First-principles data

Calculations on RuO4 adsorbed on a full inhibitor layer of (dimethylamino)dimethyl(octyl)silane (bound by SiMe2(nOct)(NMe2) + H* → SiC10H23* + C2H7N; 2.8 per nm²) on non-crystalline SiO2 with 4.1 surface OH groups per square nanometer (lateral cell area: 1.45 nm²) with transition-state theory on rev-vdW-DF2//r²SCAN+rVV10 (remark: not checked against measurements; one patch of a glass that a learned potential made; the slab has a lower form; with estimated vibrations) yield a molecular desorption activation energy from the local Arrhenius slope at 250 °C of 0.37 eV, a base-10 logarithm of the rate constant for desorption of the intact molecule in s⁻¹ at 150 °C of 11.0, a base-10 logarithm of the rate constant for desorption of the intact molecule in s⁻¹ at 250 °C of 11.8 and a base-10 logarithm of the rate constant for desorption of the intact molecule in s⁻¹ at 350 °C of 12.4. With transition-state theory on r²SCAN+rVV10, we obtain for H2O adsorbed on a full inhibitor layer of isopropanol (bound by iPrOH → C3H7O* + ½ H2; 4.0 per nm²) on clean W(110) (lateral cell area: 1.48 nm²) (remark: this method missed its lab check on layers' densities and losses; includes a rearrangement of the surface) a molecular desorption activation energy from the local Arrhenius slope at 250 °C of 0.44 eV, a log10 of the attempt frequency for molecular desorption in s⁻¹ at 250 °C of 16.3, a base-10 logarithm of the rate constant for desorption of the intact molecule in s⁻¹ at 150 °C of 11.1, a base-10 logarithm of the rate constant for desorption of the intact molecule in s⁻¹ at 250 °C of 12.1 and a base-10 logarithm of the rate constant for desorption of the intact molecule in s⁻¹ at 350 °C of 12.8. Calculations on tetrakis(ethylmethylamido)hafnium adsorbed on a full inhibitor layer of ethanol (bound by EtOH + OH* → C2H5O* + H2O; 5.9 per nm²), less one molecule per cell, on non-crystalline HfO2 with 6.7 surface OH groups per square nanometer (lateral cell area: 1.19 nm²) with transition-state theory on optB88-vdW//r²SCAN+rVV10 (remark: not checked against measurements; crowded by its periodic images; one patch of a glass that a learned potential made; with estimated vibrations) yield a molecular desorption activation energy from the local Arrhenius slope at 250 °C of 1.21 eV, a base-10 logarithm of the rate constant for desorption of the intact molecule in s⁻¹ at 150 °C of 6.0, a base-10 logarithm of the rate constant for desorption of the intact molecule in s⁻¹ at 250 °C of 8.8 and a base-10 logarithm of the rate constant for desorption of the intact molecule in s⁻¹ at 350 °C of 10.7. Calculations on bis(ethylcyclopentadienyl)ruthenium adsorbed on a full inhibitor layer of phenylphosphonic acid (bound by PhPO3H2 → PC6H6O3* + ½ H2; 1.9 per nm²), less one molecule per cell, on clean Ru(0001) (lateral cell area: 1.57 nm²) with transition-state theory on optB88-vdW//r²SCAN+rVV10 (remark: not checked against measurements; with estimated vibrations) yield a molecular desorption activation energy from the local Arrhenius slope at 250 °C of 1.55 eV, a base-10 logarithm of the rate constant for desorption of the intact molecule in s⁻¹ at 150 °C of 0.0, a base-10 logarithm of the rate constant for desorption of the intact molecule in s⁻¹ at 250 °C of 3.5 and a base-10 logarithm of the rate constant for desorption of the intact molecule in s⁻¹ at 350 °C of 5.9.